A silicon-site vacancy complexed with an antimony atom occupying a silicon lattice site in 4H-carborundum (at the global minimum of its migration energy profile) was studied in r²SCAN (remark: a rival form or path lies close; not checked against measurements), where its charge-state +1 relaxation volume, Fermi level pinned to the valence band edge equals -1.2 Å³ and its ΔV_rel (q = +1, EF = EC) equals -0.8 Å³.